DFT results

vacancy-compensated Sm-doped ZrO2 (monoclinic, P21/c) with 6.25% Sm on cation sites and 1.56% vacancies on O sites, zero external stress, random alloy modelled by one Zr30Sm2O63 SQS | HSE06 | ⟨ε^S⟩, static relative permittivity 19.3 | lowest principal static dielectric constant at constant strain 16.7 | intermediate principal static dielectric constant at constant strain 19.7 | maximum principal static dielectric constant, strain-clamped 21.4
pair of neutral H and Ne atoms in vacuum, putative electronic ground state | scalar-relativistic r²SCAN | E(HOMO) at a distance of 0.25 Å -3.00 eV | E(HOMO) at a distance of 0.3 Å -3.01 eV | E(HOMO) at a distance of 0.35 Å -3.02 eV | E(HOMO) at a distance of 0.4 Å -3.03 eV | E(HOMO) at a distance of 0.45 Å -3.03 eV | E(HOMO) at a distance of 0.5 Å -3.04 eV
clean TiN (100) facet, reaction Hf(NEtMe)4 → C12H31HfN4* + H* (by C-H scission, with the H going to the surface's N; Hf(NEtMe)4 = tetrakis(ethylmethylamido)hafnium), surface cell area 1.16 nm² | optB88-vdW//r²SCAN+rVV10 (remark: r2SCAN+rVV10 missed its lab check on barriers; crowded by its periodic images) | surface reaction barrier starting from the adsorbed state 1.30 eV | ETS − E(separated reactants) -1.38 eV
one Cr atom on free-standing pristine monolayer h-BN, at 4% biaxial tension | RPBE on r²SCAN+rVV10 geometries (remark: the same calculation in r2SCAN+rVV10 missed its lab check) | maximum binding energy over all sites, relative to the free atom (positive = bound) -0.10 eV | ETS (through-sheet penetration, free atom = 0) 4.87 eV